Calculated properties

r2SCAN gives LaCo₂Ga (R-3m, rhombohedral) a volume per atom of 20 Å³ per atom.

r2SCAN gives Ca3Ag3In8 (Immm) a volume per atom of 24 Å³ per atom.

r2SCAN predicts that Na₂PtH₂ (I4/mmm, tetragonal) has a volume per atom of 14 Å³ per atom.

r2SCAN+rVV10 gives RbHg₂InI₄ (P1, triclinic) a volume per atom of 42 Å³ per atom.

r2SCAN predicts that Zr₂Mn₇ (Cm, monoclinic) has a volume per atom of 16 Å³ per atom.

r2SCAN gives La₃NiGa₃ (C2/m, monoclinic) a volume per atom of 25 Å³ per atom.

r2SCAN gives Sc₂Rh₄Pt₂B (I4/mmm, tetragonal) a volume per atom of 14 Å³ per atom.

r2SCAN+rVV10 predicts that TlAlPo₂ (I4/mcm, tetragonal) has a volume per atom of 33 Å³ per atom.